Calculated properties

Pb3In2Br8 (space group C2/m) by r²SCAN+rVV10 -> theoretical direct gap E_g,dir with spin-orbit coupling included 2.09 eV
RbLi3Ta4O12 (space group Im-3) by r2SCAN meta-GGA -> d_NN(Ta–O) 1.99 angstrom, d_NN(Li–O) 2.16 angstrom, d_NN(Rb–O) 2.75 angstrom